Simulation summary

r2SCAN gives rhombohedral ordered Sn0.25Ge0.75Te in R-3m an E_form of -0.06 eV atom⁻¹.

BEEF-vdW predicts that triclinic Co2Cu6Ni3Pt5 in P1 (P1 order with 47% unlike pairs) (remark: doubtful: it includes the strain energy of another functional's geometry) has an E_form of 0.01 eV atom⁻¹.

PBEsol predicts that ReNi5Al in P4/mmm has an E_form of -0.02 eV atom⁻¹.

TM gives monoclinic Au8Cd3 in C2/m (remark: doubtful: it includes the strain energy of another functional's geometry) an E_form of -0.14 eV atom⁻¹.

r2SCAN gives tetragonal CoGa2SrZn in P4/mmm an E_form of -0.28 eV atom⁻¹.

r2SCAN predicts that tetragonal BaCoSn3 in I4mm has an E_form of -0.35 eV atom⁻¹.

vdW-DF-cx predicts that rhombohedral BiCuRb5Sb in R3m (remark: doubtful: it includes the strain energy of another functional's geometry) has an E_form of -0.39 eV atom⁻¹.

LDA predicts that CrPt2Cu in P4/mmm (remark: doubtful: it includes the strain energy of another functional's geometry) has an E_form of -0.18 eV atom⁻¹.

optPBE-vdW predicts that monoclinic PSe5W in C2/c (remark: doubtful: it includes the strain energy of another functional's geometry) has an E_form of -0.02 eV atom⁻¹.

r2SCAN gives TiPtRu2 in P21/m an E_form of -0.48 eV atom⁻¹.

LDA predicts that trigonal Mo3S3Se2Te in P3m1 (remark: doubtful: it includes the strain energy of another functional's geometry) has an E_form of -0.80 eV atom⁻¹.

PET-OMat-S (machine-learned potential) predicts that Hf2Pt6C in Fm-3m has an E_form of -0.47 eV atom⁻¹.

LDA predicts that trigonal ordered Cr3Sn0.5Si0.5 in P-3 (remark: doubtful: it includes the strain energy of another functional's geometry) has an E_form of -0.03 eV atom⁻¹.

SevenNet-l3i5 (machine-learned potential) gives orthorhombic Cu3InO4Sr in Ama2 an E_form of -1.04 eV atom⁻¹.

PET-MAD-S 1.6 (machine-learned potential) predicts that Ca4ZnTe4S in Immm has an E_form of -1.64 eV atom⁻¹.

mBEEF predicts that Ta8Si in I4/mmm has an E_form of -0.06 eV atom⁻¹.

r²SCAN+rVV10 gives monoclinic ordered SnTe0.125S0.875 in Cm an E_form of -0.50 eV atom⁻¹.

TM gives CoPtFe6 in P-6m2 (remark: not the ground state; doubtful: it includes the strain energy of another functional's geometry) an E_form of 0.09 eV atom⁻¹.

r²SCAN+SOC predicts that hexagonal Ag3Ir2Sc3 in P-62m has an E_form of -0.57 eV atom⁻¹.

r²SCAN+D3(BJ) gives monoclinic Br2H2OSZr2 in Pm an E_form of -1.73 eV atom⁻¹.

rVV10 predicts that monoclinic C5H5ClISb in P2_1/m has an E_form of 0.04 eV atom⁻¹.

rVV10 gives orthorhombic H6O2SSi2 in Cmcm an E_form of -0.27 eV atom⁻¹.

PBEsol gives tetragonal Al5IrNiRu3 in P4mm an E_form of -0.73 eV atom⁻¹.

PBEsol predicts that monoclinic HgPbS2 in C2/m has an E_form of -0.30 eV atom⁻¹.

PBEsol gives Cs3PbSb3 in Cm an E_form of -0.37 eV atom⁻¹.

WC predicts that cubic GeHf5N8 in F-43m has an E_form of -1.68 eV atom⁻¹.

PBEsol predicts that monoclinic Ag2Ba2SeTe2 in C2/m has an E_form of -1.07 eV atom⁻¹.

HSE06 predicts that trigonal MgSe2Te4Zn5 in P3m1 has an E_form of -0.73 eV atom⁻¹.

HSE06 predicts that rhombohedral BiFeO3 in R3c (remark: not the ground state; doubtful: it includes the strain energy of another functional's geometry) has an E_form of -1.34 eV atom⁻¹.

PBEsol gives monoclinic S3SnSr2 in C2/c an E_form of -1.62 eV atom⁻¹.

PBEsol gives hexagonal CMoPbTi in P6_3mc an E_form of -0.33 eV atom⁻¹.

r²SCAN+rVV10 gives cubic AgLa2Si in Fm-3m an E_form of -0.48 eV atom⁻¹.